{"formula": "amorphous In-Ga-Zn oxide (In:Ga:Zn = 2:1:1)", "case": "O atom (bonded to 1 In, 1 Ga and 1 Zn; 2.49 Å from the defect) at interstitial H (charge -1; as a hydroxyl; nearest metals Ga at 2.4 Å, In at 2.5 Å, Ga at 2.7 Å, Zn at 2.7 Å and In at 2.7 Å)", "xc": "LAK on r2SCAN geometries", "remark": "such values missed their lab check; a learned potential made the glass; metals trap two of the electrons, and in HSE06 such forms are almost never as stable as charge +1; includes a lasting rearrangement of the glass", "¹⁷O quadrupolar coupling constant C_Q [MHz]": 5.08}
{"formula": "the aqueous cleavage of the Al-Sb bond of AlCl2(H2O)-SbH2 (a cluster model of AlSb) by H3PO4", "case": "3 further explicit waters, etchant at 1 mol/L, a path on which the metal first binds the new group", "xc": "ωB97M-V/SMD//B3LYP-D4", "remark": "this method missed its lab check; the metal has fewer neighbors than in many solids, so may react far more easily than its film; the metal may hold too few waters; ωB97M-V's barriers on metals are below measured ones", "ΔG‡(25 °C, largest rise from reactants or any earlier minimum) [kJ mol⁻¹]": 33.2, "common logarithm of the transition-state theory (TST) rate per bond per second in 1 molar etchant at 25 °C": 7.0}
{"formula": "α-cristobalite SiO2(101) surface with 4.9 single silanol groups/nm²", "case": "reaction O-H* + Ti(NEtMe)4 → O-Ti(NEtMe)3* + HNEtMe (first ligand exchange), lateral cell size 1.63 nm²", "xc": "RPBE//r2SCAN+rVV10", "remark": "r2SCAN+rVV10 missed its lab check on barriers; a higher saddle may lie on the way; the saddle covers only a later part of the step; the saddle covers only part of the step", "reverse barrier height measured from the adsorbed product state [eV]": 0.08}
{"formula": "wurtzite CdS", "sg": "P63mc", "case": "Au on Cd's site, with the pure elements as reservoirs", "xc": "r2SCAN+rVV10 with HSE06 band edges", "remark": "not checked against measurements", "defect formation enthalpy with the Fermi energy at midgap [eV]": 2.70, "defect charge state q (EF at midgap) [e]": -1}
{"formula": "Si", "case": "(Au_Si + Bi_Si) complex, net magnetization 3 μB (q = +1), 2 μB (q = 0), metastable geometry for q = 0", "xc": "DD-r2SCAN", "remark": "the spin is unsure; such values missed their lab check", "structural relaxation energy of the q = +1 state from the atomic positions of the q = 0 state [eV]": 0.09, "SHR in charge state +1, from the geometry of charge state 0": 6.5, "effective mode energy in charge state +1, one-dimensional +1/0 configuration coordinate [meV]": 14, "structural relaxation energy of the q = 0 state from the atomic positions of the q = +1 state [eV]": 0.09, "SHR in charge state 0, from the geometry of charge state +1": 6.5, "effective mode energy in charge state 0, one-dimensional +1/0 configuration coordinate [meV]": 14}
{"formula": "the reaction Si3H8* → SiH3SiHSiH3* + H* on Ru/Si-terminated CsCl-type RuSi(110) precovered with 2.1 tmm per nm²", "case": "0.97 nm² cell, tmm: trimethylenemethane", "xc": "harmonic transition-state theory on rev-vdW-DF2", "remark": "this method missed its lab check on clean surfaces' barriers; the surface itself rearranges; a bond is so stretched that an adsorbate may be little more than its pieces; the layer rearranges into a higher form than its reference, and a lower one may exist; the barrier may be far too high, as the path may not begin at the reactant's lowest pose", "log10 of the backward rate constant in site⁻¹ s⁻¹ at 300 °C and unit coverages": 6.8}
{"formula": "amorphous In-Ga oxide (In:Ga = 1:5)", "case": "Ga atom (bonded to 6 O at 1.92 to 2.27 Å), defect-free, quenched sample 7", "xc": "r²SCAN", "remark": "such values missed their lab check; a learned potential made the glass", "⁷¹Ga QCC (C_Q) [MHz]": 18.2, "electric field gradient asymmetry parameter": 0.35}
{"formula": "the aqueous cleavage of the Si-O bond of SiF3-OAl(OH)3⁻ (a cluster model of a silicate of Al) by OH⁻", "case": "3 further explicit waters, etchant at 1 mol/L, associative path", "xc": "ωB97M-V/C-PCM//B3LYP-D4", "remark": "this method missed its lab check; the change with temperature is unreliable; continuum solvation is poor at so high a charge; the metal has fewer neighbors than in many solids, so may react far more easily than its film; the metal may hold too few waters; forms with a further bridge, which can be much lower, were left out", "common logarithm of the transition-state theory (TST) rate per bond per second in 1 molar etchant at 80 °C": 2.9}
{"formula": "amorphous InZnO_x (In/Zn = 5/1)", "case": "O atom (bonded to 3 In; to 4 In without the defect; 3.08 Å from the defect) at interstitial H (charge -1; as H on metal; nearest metals In at 1.8 Å, In at 2.3 Å, In at 2.4 Å, In at 3.6 Å and In at 3.7 Å)", "xc": "LAK on r2SCAN geometries", "remark": "such values missed their lab check; a learned potential made the glass; usually not the lowest form at this charge; includes a lasting rearrangement of the glass", "¹⁷O quadrupolar coupling constant C_Q [MHz]": 3.64}
{"formula": "CH3OH adsorbed on the (111) face of rhodium with an existing adlayer of 1.9 EtCp/nm²", "case": "lateral cell area: 1.57 nm²", "xc": "optB88-vdW//rev-vdW-DF2", "remark": "the same calculation in rev-vdW-DF2 missed its lab check on clean surfaces; the clean surface's cell may differ in width; it binds differently on the clean surface", "change in adsorbate binding energy from the clean surface (positive = weakened, negative = strengthened) [eV]": 0.01}
{"formula": "gas-phase dissociative ionization e⁻ + Co(tBu-dad)2 → Co(tBu-dad) + tBu-dad⁺ + 2 e⁻", "case": "tBu-dad: 1,4-di-tert-butyl-1,4-diazabutadiene", "xc": "B2GP-PLYP-D3(BJ)//ωB97X-D3(BJ)", "remark": "not checked against measurements; a ground state's spin is unsure", "0 K thermochemical threshold energy [eV]": 11.40}
{"formula": "amorphous In-Ga-Zn oxide (In:Ga:Zn = 1:1:2)", "case": "In atom (with a share of the trapped electrons; neighbours O at 2.23, 2.23 and 2.33 Å; nearest metal Zn at 2.84 Å; 2.91 Å from the defect) at interstitial H (charge -1; as a hydroxyl; nearest metals Ga at 2.3 Å, Ga at 2.4 Å, In at 2.8 Å, In at 2.8 Å and Zn at 2.9 Å)", "xc": "r²SCAN", "remark": "a learned potential made the glass; it may ionize in a larger cell; metals trap two of the electrons, and in HSE06 such forms are almost never as stable as charge +1; includes a lasting rearrangement of the glass", "defect-induced increase in the s-electron population of the atom's sphere": 0.34}